Simulation summary

monoclinic HfO2 in P21/c, Ir on Hf's site, charge 0, spin 1/2, about C1 symmetry, nucleus: Hf with 7 O at 2.05 to 2.29 Å, 3.35 Å from the atom with the most spin; HSE (remark: hardly checked against measurements for such a metal; the isotropic part lacks core polarization); ¹⁷⁷Hf isotropic hyperfine parameter a_iso: 12.0 MHz; axial part (A∥ − A_iso)/2 of the ¹⁷⁷Hf hyperfine tensor: 0.81 MHz
ordered Hf0.5Zr0.5O2 in Pc, Al_Zr–C_O complex, polar orthorhombic phase, Hf and Zr in alternate (001) planes, charge 0, spin 1/2, on the O site with 1 Hf and 2 Zr at a mean 2.11 Å, about C1 symmetry, nucleus: Hf with 7 O at 2.09 to 2.24 Å, 3.11 Å from the atom with the most spin; PBEsol on HSE06 geometries (remark: the isotropic part lacks core polarization); ¹⁷⁷Hf isotropic hyperfine parameter a_iso: 25.5 MHz; axial part (A∥ − A_iso)/2 of the ¹⁷⁷Hf hyperfine tensor: 1.52 MHz